Computed values

Compound  System  Theory  Remark  Log10 of the rate constant of the reaction from the adsorbed state in s⁻¹ (250 °C)
methylated amorphous SiO₂ with 2.8 Si-CH₃/nm² and 1.4 OH/nm² (model of SiOCH)  reaction Ru(dmbd)(CO)3 → Ru(dmbd)(CO)2* + CO (Ru(dmbd)(CO)3 = tricarbonyl(2,3-dimethylbutadiene)ruthenium) at a full inhibitor layer of bis(dimethylamino)dimethylsilane (bound by SiMe2(NMe2)2 + H* → SiC4H12N* + C2H7N; 0.7 per nm²), supercell area 1.45 nm², p_gas = 10 Pa  transition-state theory on rev-vdW-DF2//r2SCAN+rVV10  not checked against measurements; from a constrained structure, not a true saddle; one patch of a glass that a learned potential made; the constraint may raise the top; the slab may have a lower form; the true top may be higher; with estimated vibrations  -15.2